First-principles data

Formula	Theory	Remark	Log10 of the desorption rate constant in s⁻¹ (200 °C)	Log10 of the desorption rate constant in s⁻¹ (300 °C)	Log10 of the desorption rate constant in s⁻¹ (400 °C)
surface-bound C2H6 on aluminum-terminated NiAl(100)	detailed balance with unit sticking on r2SCAN+rVV10//rev-vdW-DF2	the same calculation in rev-vdW-DF2 missed its lab check on binding energies	11.9	12.1	12.1